- CuZr4Sn3Te4 (space group P-42m), (001) surface, slab: large: r²SCAN energy of fluorine adsorption with the regularized-restored SCAN (r²SCAN) functional -1.08 eV
- tetragonal FeAu2Al2(001) surface (space group I4/mmm), slab: large: r²SCAN energy of fluorine adsorption with the regularized-restored SCAN (r²SCAN) functional 0.57 eV
- rhombohedral Au2Ti6N5(0001) surface (space group R-3m): r²SCAN energy of fluorine adsorption with the regularized-restored SCAN (r²SCAN) functional 0.08 eV
- rhombohedral Pt2Hf8N7(0001) surface (space group R3m): r²SCAN energy of fluorine adsorption with the regularized-restored SCAN (r²SCAN) functional -0.09 eV